Simulation summary

[r²SCAN] Rb3NdSb2O6 [P-3m1], (0001) surface: adsorption energy of NH3 on a metal or metalloid ion = -0.40 eV
[r²SCAN+U+rVV10] GaVO4 [Cmcm, #63], (110) facet, on: cation (remark: with the NH3 split): adsorption energy of NH3 on a metal or metalloid ion = -2.42 eV
[r²SCAN] Ce7Y2Pt2Pa2O24 [Cm, #8], (112) facet: adsorption energy of NH3 on a metal or metalloid ion = -2.37 eV
[r²SCAN+U] MoTeO6 [C2/c, #15], (110) facet, on: cation: adsorption energy of NH3 on a metal or metalloid ion = -1.75 eV
[r²SCAN+U] LiNi16IrO18 [P-31m, #162], (11-24) facet, on: cation: adsorption energy of NH3 on a metal or metalloid ion = -1.95 eV
[r²SCAN+U] Ti2O3 [Immm], (130) surface, on: cation: adsorption energy of NH3 on a metal or metalloid ion = -1.05 eV
[r²SCAN+U] gamma-MnO2 [C2/m, #12], (20-1) facet, on: cation: adsorption energy of NH3 on a metal or metalloid ion = -1.73 eV
[r²SCAN] Ta2O5 [P4_2/mmc, #131], (001) facet, on: cation: adsorption energy of NH3 on a metal or metalloid ion = -1.18 eV